Simulation summary

- V_O with added N near the a-Al2O3/a-InGaZnO4 interface, z = 6.4 Å into amorphous InGaZnO4, with z = 0 at interface 1: TASK (remark: one site in one model; includes a wider rearrangement of the stack; the same calculation in HSE06 missed its lab check) thermodynamic transition level ε(+2/-1) relative to the valence band maximum of amorphous InGaZnO4 1.33 eV